Relaxed structures from a DFT study of the etch step (*As)2(*AsH)InF → the surface without it + InF(g) (InF leaving; once the site has reacted with 1 HF) on bare InAs(110)

They can include metastable forms and reference structures, such as a clean host or a free molecule. Learned potentials proposed many of the starting structures, and made any amorphous part.

A slab (As30FHIn30), relaxed in r2SCAN+rVV10 with the first 24 atoms held:
62
Lattice="12.9027 0 0 0 12.1648 0 0 0 25" pbc="T T F"
As 2.15 1.718 6.001
As 6.451 1.719 6
As 10.752 1.718 6.001
As 2.151 7.801 6
As 6.451 7.801 6
As 10.752 7.801 6
In 0 0.429 6.724
In 4.301 0.43 6.723
In 8.601 0.43 6.723
In 0 6.512 6.723
In 4.301 6.512 6.723
In 8.602 6.512 6.723
In 2.15 3.001 8.326
In 6.451 3 8.326
In 10.753 3.001 8.326
In 2.151 9.083 8.326
In 6.451 9.083 8.326
In 10.752 9.083 8.326
As 0 4.536 8.421
As 4.301 4.535 8.42
As 8.602 4.535 8.42
As 0 10.617 8.421
As 4.301 10.618 8.421
As 8.602 10.618 8.421
As 6.446 1.525 10.532
In 8.613 -0.001 10.557
As 10.759 1.546 10.567
As 2.146 1.551 10.563
In 0.003 6.06 10.572
In 4.296 6.084 10.568
In 8.601 6.085 10.565
As 2.139 7.625 10.557
As 6.45 7.638 10.575
As 10.764 7.62 10.554
In 0.005 12.153 10.574
In 4.28 12.157 10.569
In 6.434 3.07 12.672
As 0.028 4.517 12.715
As 8.613 4.542 12.718
As 4.276 4.56 12.735
As 0.012 10.628 12.73
As 4.285 10.645 12.695
As 8.608 10.574 12.671
In 2.173 2.949 12.828
In 10.767 3.012 12.791
In 2.171 9.078 12.788
In 6.403 9.089 12.826
In 10.779 9.066 12.785
In 8.807 0.327 14.386
In 0.024 0.433 14.445
In 0.015 6.511 14.395
In 8.59 6.539 14.4
In 4.295 6.554 14.436
As 6.408 1.353 14.703
In 4.022 0.024 14.803
As 2.136 7.831 15.134
As 10.761 7.796 15.112
As 2.121 1.763 15.185
As 10.788 1.757 15.157
As 6.455 7.825 15.156
H 6.574 2.307 15.864
F 4.276 10.918 16.302
